Calculated properties

Formula  System  Method  Remark  Result
aqueous complexation reaction [Ga(C₆H₅N₃)(H₂O)₅]3+ + C₆H₅N₃ = [Ga(C₆H₅N₃)₂(H₂O)₄]3+ + H₂O  ligand, in any protonation state: benzotriazole  PBE0-D3(BJ)/SMD//B3LYP-D4 with 12 explicit outer waters  the same calculation in ωB97M-V/SMD missed its lab check; the method's mean absolute error on like measurements is 3.3 log units  lg K for complex formation at 25 °C 1.4
the aqueous equilibrium [Sn(H2O)5]²⁺ + NH2OH ⇌ [Sn(NH2OH)(H2O)4]²⁺ + H2O  ligand, in any protonation state: hydroxylamine  ωB97M-V/C-PCM//B3LYP-D4 with no outer waters  the same calculation in ωB97M-V/SMD missed its lab check  lg K for complex formation at 25 °C 6.6
aqueous equilibrium [Zn(H2PO4)2(H2O)3] + H2PO4⁻ ⇌ [Zn(H2PO4)3(H2O)3]⁻  ligand, in any protonation state: phosphate  PBE0-D3(BJ)/SMD//B3LYP-D4 with 12 explicit outer waters  the same calculation in ωB97M-V/SMD missed its lab check; the method's mean absolute error on like measurements is 3.3 log units  lg K for complex formation at 25 °C -2.5
the aqueous equilibrium [Ti(H2O)6]³⁺ + H3SiO4⁻ ⇌ [Ti(H3SiO4)(H2O)5]²⁺ + H2O  ligand, in any protonation state: silicate  ωB97M-V/C-PCM//B3LYP-D4 with no outer waters  the same calculation in ωB97M-V/SMD missed its lab check  lg K for complex formation at 25 °C 32.8
ligand substitution in water (C₂O₄²⁻ + [Ir(H₂O)₆]³⁺ ⇌ [Ir(C₂O₄)(H₂O)₄]⁺ + 2 H₂O)  ligand, in any protonation state: oxalate  PBE0-D3(BJ)/SMD//B3LYP-D4 with no outer waters  the same calculation in ωB97M-V/SMD missed its lab check; the method's mean absolute error on like measurements is 10.0 log units  lg K for complex formation at 25 °C 27.1
complexation equilibrium [Cu(H₂O)₄]⁺ + C₅H₁₀NO₂S⁻ ⇄ [Cu(C₅H₁₀NO₂S)(H₂O)₂] + 2 H₂O in water  ligand, in any protonation state: L-methioninate  r2SCAN-D4/SMD//B3LYP-D4 with no outer waters  the same calculation in ωB97M-V/SMD missed its lab check; the method's mean absolute error on like measurements is 10.1 log units  lg K for complex formation at 25 °C 17.3
aqueous equilibrium [Ru(SO4)(H2O)5] + SO4²⁻ ⇌ [Ru(SO4)2(H2O)4]²⁻ + H2O  ligand, in any protonation state: sulfate  r2SCAN-D4/SMD//B3LYP-D4 with 12 explicit outer waters  the same calculation in ωB97M-V/SMD missed its lab check; the method's mean absolute error on like measurements is 2.9 log units  lg K for complex formation at 25 °C 3.2
the aqueous equilibrium [Sn(C3H4N2)(H2O)3]²⁺ + C3H4N2 ⇌ [Sn(C3H4N2)2(H2O)3]²⁺  ligand, in any protonation state: pyrazole  ωB97M-V/SMD//B3LYP-D4 with no outer waters  this method missed its lab check; the method's mean absolute error on like measurements is 9.3 log units  lg K for complex formation at 25 °C -0.1; Δ_rG⦵(25 °C) 0.3 kJ/mol
reaction [Mn(C₃H₂O₄)(H₂O)₄] + C₃H₂O₄²⁻ ⇌ [Mn(C₃H₂O₄)₂(H₂O)₂]²⁻ + 2 H₂O in aqueous solution  ligand, in any protonation state: malonate  ωB97M-V/SMD//B3LYP-D4 with 12 explicit outer waters  this method missed its lab check; the method's mean absolute error on like measurements is 2.5 log units  lg K for complex formation at 25 °C 1.9; Δ_rG⦵(25 °C) -10.7 kJ/mol
binding of CH₂N₅⁻ to [Au(CH₂N₅)(H₂O)] in water to give [Au(CH₂N₅)₂]⁻ and H₂O  ligand, in any protonation state: 5-aminotetrazolate  LC-ωPBE-D3(BJ)/SMD//B3LYP-D4 with no outer waters  the same calculation in ωB97M-V/SMD missed its lab check; the method's mean absolute error on like measurements is 10.4 log units  lg K for complex formation at 25 °C 13.7
aqueous equilibrium [Ag(C2H4NO2)(H2O)3] + C2H4NO2⁻ ⇌ [Ag(C2H4NO2)2]⁻ + 3 H2O  ligand, in any protonation state: glycinate  DLPNO-CCSD(T)/CBS//B3LYP-D4 plus ωB97M-V/SMD solvation with no outer waters  the same calculation in ωB97M-V/SMD missed its lab check; the method's mean absolute error on like measurements is 9.5 log units  lg K for complex formation at 25 °C 10.9
substitution of C₆H₅N₃ for H₂O in aqueous [Ni(C₆H₅N₃)(H₂O)₅]²⁺ to form [Ni(C₆H₅N₃)₂(H₂O)₄]²⁺  ligand, in any protonation state: benzotriazole  PBE0-D3(BJ)/SMD//B3LYP-D4 with no outer waters  the same calculation in ωB97M-V/SMD missed its lab check; the method's mean absolute error on like measurements is 10.0 log units  lg K for complex formation at 25 °C 1.9
aqueous-phase process [Y(H₂O)₈]³⁺ + C₂H₄O₇P₂⁴⁻ → [Y(C₂H₄O₇P₂)(H₂O)₄]⁻ + 4 H₂O  ligand, in any protonation state: 1-hydroxyethane-1,1-diphosphonate  ωB97M-V/SMD//B3LYP-D4 with no outer waters  this method missed its lab check; the method's mean absolute error on like measurements is 9.3 log units  lg K for complex formation at 25 °C 34.3; Δ_rG⦵(25 °C) -196.0 kJ/mol
aqueous equilibrium [Cu(CN)2(H2O)2]⁻ + CN⁻ ⇌ [Cu(CN)3]²⁻ + 2 H2O  ligand, in any protonation state: cyanide  PBE0-D3(BJ)/SMD//B3LYP-D4 with 12 explicit outer waters  the same calculation in ωB97M-V/SMD missed its lab check; the method's mean absolute error on like measurements is 3.3 log units  lg K for complex formation at 25 °C 5.4
reaction [In(H₂PO₄)₂(H₂O)₄]⁺ + H₂PO₄⁻ ⇌ [In(H₂PO₄)₃(H₂O)₃] + H₂O in water  ligand, in any protonation state: phosphate  ωB97M-V/SMD//B3LYP-D4 with 12 explicit outer waters  this method missed its lab check; the method's mean absolute error on like measurements is 2.5 log units  lg K for complex formation at 25 °C 0.5; Δ_rG⦵(25 °C) -3.0 kJ/mol
displacement of one H₂O from [Cr(H₂PO₄)(H₂O)₅]²⁺(aq) by H₂PO₄⁻(aq) to form [Cr(H₂PO₄)₂(H₂O)₄]⁺(aq)  ligand, in any protonation state: phosphate  r2SCAN-D4/SMD//B3LYP-D4 with 12 explicit outer waters  the same calculation in ωB97M-V/SMD missed its lab check; the method's mean absolute error on like measurements is 2.9 log units  lg K for complex formation at 25 °C 1.5
complexation reaction [Co(C₃H₂O₄)(H₂O)₄]⁺ + C₃H₂O₄²⁻ → [Co(C₃H₂O₄)₂(H₂O)₂]⁻ + 2 H₂O in water  ligand, in any protonation state: malonate  ωB97M-V/SMD//B3LYP-D4 with no outer waters  this method missed its lab check; the method's mean absolute error on like measurements is 9.3 log units  lg K for complex formation at 25 °C 21.9; Δ_rG⦵(25 °C) -125.2 kJ/mol
reaction [Sn(C₃H₂O₄)(H₂O)₂] + C₃H₂O₄²⁻ ⇌ [Sn(C₃H₂O₄)₂]²⁻ + 2 H₂O in aqueous solution  ligand, in any protonation state: malonate  ωB97M-V/SMD//B3LYP-D4 with 12 explicit outer waters plus a DLPNO-CCSD(T) correction found without them  the same calculation in ωB97M-V/SMD missed its lab check; the method's mean absolute error on like measurements is 2.3 log units  lg K for complex formation at 25 °C 4.0
reaction [Ru(H₂O)₆]³⁺ + C₆H₁₈N₄ ⇌ [Ru(C₆H₁₈N₄)(H₂O)₂]³⁺ + 4 H₂O in aqueous solution  ligand, in any protonation state: triethylenetetramine  PBE0-D3(BJ)/SMD//B3LYP-D4 with 12 explicit outer waters  the same calculation in ωB97M-V/SMD missed its lab check; the method's mean absolute error on like measurements is 3.3 log units  lg K for complex formation at 25 °C 41.6
reaction [Ru(NO₃)(H₂O)₅]⁺ + NO₃⁻ ⇌ [Ru(NO₃)₂(H₂O)₄] + H₂O in water  ligand, in any protonation state: nitrate  r2SCAN-D4/SMD//B3LYP-D4 with 12 explicit outer waters  the same calculation in ωB97M-V/SMD missed its lab check; the method's mean absolute error on like measurements is 2.9 log units  lg K for complex formation at 25 °C 2.2
the aqueous equilibrium [Zn(H2O)6]²⁺ + C6H8N3O2⁻ ⇌ [Zn(C6H8N3O2)(H2O)3]⁺ + 3 H2O  ligand, in any protonation state: L-histidinate  r2SCAN-D4/SMD//B3LYP-D4 with no outer waters  the same calculation in ωB97M-V/SMD missed its lab check; the method's mean absolute error on like measurements is 10.1 log units  lg K for complex formation at 25 °C 17.6
reaction [Pb(C₂O₄)(H₂O)₂] + C₂O₄²⁻ ⇌ [Pb(C₂O₄)₂]²⁻ + 2 H₂O in aqueous solution  ligand, in any protonation state: oxalate  ωB97M-V/C-PCM//B3LYP-D4 with no outer waters  the same calculation in ωB97M-V/SMD missed its lab check  lg K for complex formation at 25 °C 14.4
aqueous complexation reaction [Co(C₃H₄N₂)(H₂O)₅]3+ + C₃H₄N₂ = [Co(C₃H₄N₂)₂(H₂O)₄]3+ + H₂O  ligand, in any protonation state: pyrazole  PBE0-D3(BJ)/SMD//B3LYP-D4 with no outer waters  the same calculation in ωB97M-V/SMD missed its lab check; the method's mean absolute error on like measurements is 10.0 log units  lg K for complex formation at 25 °C 7.9
ligand exchange reaction [V(H₂O)₆]³⁺ + C₂H₄NO₂⁻ → [V(C₂H₅NO₂)(OH)(H₂O)₄]²⁺ + H₂O in water  ligand, in any protonation state: glycinate  r2SCAN-D4/SMD//B3LYP-D4 with 12 explicit outer waters  the same calculation in ωB97M-V/SMD missed its lab check; the method's mean absolute error on like measurements is 2.9 log units  lg K for complex formation at 25 °C 9.7